First-principles data

- corundum (aluminium oxide), pair made of an O interstitial and a Hf atom occupying an Al lattice site, charge 0, spin 1/2, about C1 symmetry, nucleus: O with 4 Al at 1.86 to 1.98 Å, 2.27 Å from the atom with the most spin: DD-PBE0 on HSE06 geometries (remark: this charge is never the stable one) ¹⁷O hyperfine coupling (Axx + Ayy + Azz)/3 -21.7 MHz, anisotropic ¹⁷O hyperfine coupling constant b (A∥ = a + 2b) -6.31 MHz, ¹⁷O nuclear quadrupole coupling e²Qq/h 2.12 MHz, site spin magnetisation (Voronoi-cell integration) 0.034 electrons
- monoclinic hafnium dioxide [P21/c], pair made of a Ti atom occupying a Hf lattice site and a F atom occupying an O lattice site, charge -1, spin 1, on the O site with 3 Hf at a mean 2.08 Å, about C1 symmetry, nucleus: O with 3 Hf at 2.09 to 2.18 Å and 1 Ti at 2.21 Å, 2.21 Å from the atom with the most spin: r2SCAN on HSE06 geometries (remark: in a test radical the isotropic part was over 25% off the all-electron value) ¹⁷O hyperfine coupling (Axx + Ayy + Azz)/3 0.32 MHz, anisotropic ¹⁷O hyperfine coupling constant b (A∥ = a + 2b) 0.67 MHz